Computed values

gaseous RuBr2(CO)2, name: dibromodicarbonylruthenium by binary-encounter-Bethe (BEB) theory on Hartree-Fock orbitals with an ωB97M-V threshold (remark: not checked against measurements; Hartree-Fock's electronic state may differ from DFT's) => maximum total ionisation cross section by electron impact 17.1 Å², peak position of the electron-impact ionization cross section 74 eV
fluorine-on-oxygen substitutional defect in amorphous indium-gallium-zinc oxide (In:Ga:Zn molar ratio of 1:1:2), O site coordinated by two Zn (1.98, 2.13 Å) and two In (2.11, 2.21 Å) in the pristine host by HISS (remark: a learned potential made the glass; not checked against measurements; one site in one model) => energy change on filling the oxygen vacancy from ½F₂ (charge 0 before and +1 after, Fermi level at the conduction band edge, negative if favourable) -4.40 eV, energy change on filling the oxygen vacancy from ½F₂ (charge +2 before and +1 after, Fermi level at the conduction band edge, negative if favourable) -5.74 eV
adsorbed SiH₂N(CH₃)₂ on Mo(321) by RPBE//rev-vdW-DF2 (remark: the same calculation in rev-vdW-DF2 missed its lab check) => formation energy ΔEf with respect to gaseous CH₄, NH₃, SiH₄ and H₂ 0.27 eV
Cl/t-WSi₂(112) adlayer system with atomic Cl on the Si termination, slab area 1.24 × 10⁻¹⁴ cm² per cell by RPBE//rev-vdW-DF2 (remark: not checked against measurements; the surface itself rearranges; may be far too high, as forms that rebuild the surface were set aside) => E_form per adsorbate (mean, 12.9 nm⁻², Cl₂(g) reference) -1.00 eV, E_form per adsorbate (mean, 14.5 nm⁻², Cl₂(g) reference) -0.32 eV